DFT results

[r2SCAN+rVV10] 2D NbOI₂ (monolayer, NbOI₂ prototype), at +1% biaxial strain, uniform polarization reversal at fixed lattice, s is the path length over all atoms (remark: not checked against measurements): energy change from the starting configuration at s = 0.05 Å = 4.5 meV per 8-atom cell, energy change from the starting configuration at s = 0.1 Å = 20.7 meV per 8-atom cell, energy change from the starting configuration at s = 0.16 Å = 34.1 meV per 8-atom cell, energy change from the starting configuration at s = 0.25 Å = 11.4 meV per 8-atom cell, energy change from the starting configuration at s = 0.31 Å = 6.4 meV per 8-atom cell
[rev-vdW-DF2] substitutional Hf at a lattice site 5.2 Å below the ferromagnetic Ni(100) surface (remark: this method missed its lab check on pure metals): incorporation energy of Hf in place of Ni with respect to crystalline Hf and ferromagnetic crystalline Ni = -1.28 eV
[r2SCAN with half a core hole] gallium zinc oxide (amorphous, 1 Ga per 2 Zn), O atom (neighbours Ga at 1.86 Å (which has 4 O), Ga at 1.91 Å (4 O), Zn at 2.05 Å (4 O), Zn at 2.05 Å (4 O); 3.43 Å from the defect) at an O vacancy (charge +2; the missing O was bonded to 1 Ga and 2 Zn; nearest metals Zn at 2.5 Å, Zn at 2.5 Å, Ga at 2.9 Å, Ga at 3.1 Å and Ga at 3.4 Å), broadened by 1 eV, energy scale aligned to the experimental peak of ZnO (remark: not checked against measurements; a learned potential made the glass; includes a lasting rearrangement of the glass): X-ray absorption cross-section σ at O K-edge peak 1 of 2 = 1.01 Mb, O K-edge absorption cross section at the 2nd of 2 peaks = 1.33 Mb
[PBE0-D3(BJ)/SMD//B3LYP-D4] scission of the Si–P linkage in SiF₃–PH₂ (cluster representing Si:P) by the OH⁻ anion in water, with 3 extra explicit water molecules and 1 M etchant, via an associative route (remark: this method missed its lab check): G(reactant complex) − G(separated reactants) at 25 °C = 31.6 kJ/mol, G_rel of the 1st intermediate (adduct, T = 25 °C, referenced to separated reactants) = -66.4 kJ/mol, ΔG of TS2 vs. separated reactants (Si–P cleavage, 25 °C) = -11.4 kJ/mol, relative free energy of the bond-cleaved second intermediate bearing a new group on its center (25 °C, sum of isolated reactants set to zero) = -33.2 kJ/mol, Gibbs free energy of the product complex relative to the separated reactants at 25 °C = -137.8 kJ/mol
[r2SCAN molecular dynamics] α-cristobalite SiO2(101) with 4.9 single silanols per nm², then modified (added HF: 4.9 per nm²), recoil ejection of F from the surface, kick along the outward normal to the F atom, which has no covalent bonds to the surface and lies 1.97 Å below the highest atom, 1.63 nm² cell at 0 K (remark: not checked against measurements; it's an ion on the surface but leaves neutral, so this includes moving an electron; may be off, as the trajectory didn't conserve energy well; it passes close to another atom; from the kinematics of one elastic head-on hit from behind, so not a sputtering threshold): min. He ion impact energy for threshold recoil = 6.11 eV, min. Ne ion impact energy for threshold recoil = 3.52 eV, min. Ar ion impact energy for threshold recoil = 4.02 eV, min. Kr ion impact energy for threshold recoil = 5.83 eV, min. Xe ion impact energy for threshold recoil = 7.96 eV, threshold incident electron energy Eth for knock-on ejection = 29.6 keV
[r2SCAN+rVV10 with HSE06 band edges + a hydrogenic model with r2SCAN's band mass] CdTe, La on the Cd site, growth conditions chosen to minimise the dopant's formation energy, chemical potentials of -3.14 eV (La) and 0 eV (Cd) referenced to the elements (remark: not checked against measurements): defect formation energy at the valence band maximum (q = 0) = 1.98 eV
[PBE0-D3(BJ) on r2SCAN+rVV10 geometries] amorphous SiOCN with 11 at.% H (Si₄₀O₄₀N₁₈C₁₀H₁₄ model), reaction Si-N + HBr → Si-Br + H-N of one molecule with one Si-N bond, for a representative 1.74 Å Si–N bond, attacked Si coordinated by 3 O and 1 N, leaving N by 1 H and 2 Si at 107° and 139° to the bond (remark: barely checked against measurements; the glass is a bond-switching model; probably about 0.2 eV too low, to judge by coupled cluster on molecules; the attacked bond doesn't fully break): transition-state energy relative to the gas-phase molecule and pristine glass = 1.75 eV, reaction barrier measured from the molecule's most stable state beside the bond = 2.26 eV
[rev-vdW-DF2] reaction Ti(N(CH3)2)3Cp(g) + (CH3)3CNH2(g) → TiN(s) + CpH(g) + CH3C(CH2)CH3(g) + 3 CH3NCH2(g) + 5/2 H2(g) (remark: this method missed its lab check, putting depositions too far uphill): reaction energy (electronic) = 3.67 eV, reaction Gibbs energy at 200 °C with all gaseous species at partial pressures of 1 bar = -1.03 eV, reaction Gibbs energy at 300 °C with all gaseous species at partial pressures of 1 bar = -1.83 eV, reaction Gibbs energy at 400 °C with all gaseous species at partial pressures of 1 bar = -2.63 eV
[r2SCAN] additional O atom in a-Ti₆₀Ni₄₀, in one cell, at the highest saddle of the easiest endless path, with nearby atoms Ti 1.88, Ti 1.94, Ti 1.97, Ni 2.17 Å away, without zero-point energy (remark: not checked against measurements; for H in metallic glasses such barriers are mostly above the measured ones; a learned potential made the glass): activation energy of permeability (per atom, from triplet-state O₂ gas) = -3.55 eV, diffusion barrier = 2.32 eV
[LAK on r2SCAN geometries] gallium zinc oxide (amorphous, 2 Ga per 1 Zn), O atom (bonded to 2 Ga and 1 Zn at 1.81 to 2.09 Å), sample 3, generated by quenching, no defect introduced (remark: such values missed their lab check; a learned potential made the glass): ¹⁷O QCC (C_Q) = 5.43 MHz
[rev-vdW-DF2] hydroxylated α-Al2O3(0001), with 15.3 bridging OH per nm², band of the antisymmetric Al-O stretch of OH bonded to two Al (one mode per cell) at the reacting site after the step O-H* + O-HfCl3* → (O)2HfCl2* + HCl (earlier: HfCl4 binds at O-H and loses Cl as HCl), 1.4 nm² cell (remark: not checked against measurements; the product may have lower forms; less sure, as it couples to atoms that were held): IR intensity per cell with the field normal to the surface = 0.0 km/mol
[LC-ωPBE-D3(BJ)/SMD//B3LYP-D4] Zr(OSiH₃)₂(OH)-OSiH₃ + OH⁻ reaction in water (Zr–O bond breaking, Zr silicate cluster model), 3 additional explicit water molecules, 1 M etchant, hydrolysis (remark: this method missed its lab check; the vibrations don't confirm a saddle; includes the metal's uptake of water; the metal may hold too few waters; forms with a further bridge, which can be much lower, were left out): activation free energy ΔG‡ for breaking the Zr-O bond at 25 °C (referenced to infinitely separated reactants) = -10.3 kJ/mol
[LAK on r2SCAN geometries] a-InGaZnO (In:Ga:Zn = 2:1:1), O atom (bonded to 1 In and 2 Ga; 3.41 Å from the defect) at interstitial H (charge -1; as a hydroxyl; nearest metals Ga at 2.4 Å, In at 2.5 Å, Ga at 2.7 Å, Zn at 2.7 Å and In at 2.7 Å) (remark: such values missed their lab check; a learned potential made the glass; metals trap two of the electrons, and in HSE06 such forms are almost never as stable as charge +1; includes a lasting rearrangement of the glass): ¹⁷O QCC (C_Q) = -3.82 MHz
[LAK on r2SCAN geometries] indium gallium oxide (amorphous, 1 In per 5 Ga), Ga atom (bonded to 4 O; 3.70 Å from the defect) at interstitial H (charge -1; as H on metal; nearest metals Ga at 1.6 Å, Ga at 2.9 Å, In at 3.4 Å, In at 3.4 Å and Ga at 3.5 Å) (remark: such values missed their lab check; a learned potential made the glass; usually not the lowest form at this charge): ⁷¹Ga quadrupolar coupling constant C_Q = 11.5 MHz
[ωB97X-D3(BJ)] gas-phase ligand exchange Nb((CH3)3CN)(N(CH3)2)3 + SiH(CH3)3 → NbH((CH3)3CN)(N(CH3)2)2 + Si(CH3)3(N(CH3)2): entropy of reaction at 298 K and 1 bar = 33.8 J/(mol K), ΔZPE of reaction = -2.4 kJ/mol
[r2SCAN+rVV10] WF₆ on Ge(100)-(2×1) where every dimer carries one SH on one atom and one H on the other, the SH always on the same side of the row, undissociated, 0.78 molecules/nm² (remark: the gap nearly closes, so it's sensitive to the cell and method): net QTAIM charge of the adsorbate = -0.08 e, shift in the local vacuum level above the surface upon adsorption = 0.00 eV